θ-TaN(0001), with a full layer of NH in the places of the next N, surface N atom (bonded to H and 3 Ta, and to Hf of the adsorbate; 0.1 Å above the adsorbate-free surface's top heavy atom; one of 2 alike) beside the adsorbed product of the step N-H* + HfCl4 → N-HfCl3* + HCl, coverage 1.12 per nm² by PBEsol ΔSCF on r²SCAN+rVV10 geometries (remark: its lab check passed, but had no case like this; an idealized termination; the slab is probably too thin, so it may be 0.4 eV off; the product may have lower forms) → N 1s binding energy (referenced to the Fermi level, calibrated to one measured line) 397.26 eV, ΔBE(N 1s) vs. the substrate peak -0.97 eV
the reaction chain-C6* → CCCC* + C2* on Ru/Si-terminated CsCl-type RuSi(110), chain-C6: a chain of bare carbon atoms by harmonic transition-state theory on r²SCAN+rVV10//rev-vdW-DF2 (remark: the same calculation in rev-vdW-DF2 missed its lab check on barriers; the surface itself rearranges; a much lower path may exist) → log10(kf/s⁻¹) at 200 °C -6.9, log10(kf/s⁻¹) at 300 °C -3.6, log10(kf/s⁻¹) at 400 °C -1.2, log10 of the site-normalized backward rate constant in s⁻¹ at unit coverages, 300 °C 4.6
Si (Fd-3m) with Bi on 3.12% of the Si sites (1.5×10²¹ cm⁻³), periodic array of neutral dopants, at the undoped r2SCAN lattice, no spin-orbit coupling by LAK on r²SCAN geometries (remark: not checked against measurements) → EF − E_CBM 0.385 eV
monoclinic hafnium oxide (P2_1/c), C_O-V_O, charge -1, spin 1/2, on the O site with 4 Hf at a mean 2.20 Å and the O site with 3 Hf at a mean 2.08 Å, about C1 symmetry, nucleus: Hf with 5 O at 2.09 to 2.20 Å and 1 C at 2.11 Å, 4.1 Å from the atom with the most spin by DD-PBE0 on HSE06 geometries → Voronoi spin population of the atom 0.150 electrons
divacancy formed by removing two neighbouring Te atoms from the same plane of a free-standing 2H-WTe2 monolayer by rev-vdW-DF2 (remark: not checked against measurements) → E_bind for neutral defects (energy released on pairing) 0.07 eV
the aqueous equilibrium [Ce(H2PO4)(H2O)8]³⁺ ⇌ [Ce(H2PO4)(OH)(H2O)6]²⁺ + H2O + H⁺, ligand, in any protonation state: phosphate by ωB97M-V/SMD//B3LYP-D4 with no outer waters and a literature proton hydration energy (remark: this method missed its lab check; the method's mean absolute error on like measurements is 4.1 log units) → pK_a at 25 °C -7.7, standard free energy of reaction (ΔG°_r, 25 °C) -44.0 kJ/mol
transition state for gas-phase ligand exchange between In(CH3)3 and BCl3 to give In(CH3)2Cl and BCl2CH3, singlet path by ωB97X-D3(BJ) → breaking In–C bond length 2.23 angstrom, In-C Mayer bond order (breaking bond) 0.78, breaking B–Cl bond length 1.81 angstrom, B-Cl Mayer bond order (breaking bond) 1.09, bond-forming In···Cl distance 2.73 angstrom, BO_Mayer(In–Cl) of the forming bond 0.22
free-standing cubic (P-43m) ZrO2(111) slab with 2 cation layers, bare by r²SCAN+rVV10 (remark: this method missed its lab check; the film left that phase as it relaxed, and what it became depends on the search) → cation interlayer relaxation Δd_1,2 vs. bulk (counted from the surface inward, top and bottom averaged) -3.2 %
SiMe4 adsorbed on W(110), with half a layer of O in threefold hollows (2×1), coverage 0.88 per nm², intact by vdW-DF2 (remark: not checked against measurements) → ΔE_ads (negative means binding) -0.40 eV
NiCp2 adsorbed on Ni/Si-terminated NiSi(010) (axes b < a < c) by detailed balance with unit sticking on optB88-vdW//rev-vdW-DF2 (remark: the same calculation in rev-vdW-DF2 missed its lab check on binding energies) → common logarithm of the desorption rate coefficient k_des in s⁻¹ at 200 °C -2.6, common logarithm of the desorption rate coefficient k_des in s⁻¹ at 300 °C 1.2, common logarithm of the desorption rate coefficient k_des in s⁻¹ at 400 °C 3.7
gaseous LuCl2, name: lutetium dichloride by PBE0-D3(BJ)//ωB97X-D3(BJ) (remark: not checked against measurements) → first vertical ionization energy 7.16 eV, first adiabatic ionization energy 7.00 eV, EA (vertical) 1.49 eV, adiabatic EA 1.62 eV, VDE (anion) 1.76 eV
β-Si3N4(0001), surface coverage 6.0 NH2 nm⁻² and 6.0 NH nm⁻², reaction Hf-N-H* + TaCl5 → Hf-N-TaCl4* + HCl (next cycle's ligand exchange; following N-H* + HfCl4 → N-HfCl3* + HCl and then N-HfCl3* + NH3 → N-HfCl2(NH2)* + HCl and then N-HfCl2(NH2)* + NH3 → N-HfCl(NH2)2* + HCl and then N-HfCl(NH2)2* + NH3 → N-Hf(NH2)3* + HCl; the grafted Hf is bonded to one N and two NH2 of the surface), 1.50 nm² cell by HSE06-D3(BJ)//r²SCAN+rVV10 (remark: r2SCAN+rVV10 missed its lab check on barriers; a higher saddle may lie on the way; other bonds change too) → Ea (relative to the adsorbed state) 0.70 eV, max(Ej − Ei) over all states i and later states j of the reaction path, including the desorbed state 1.76 eV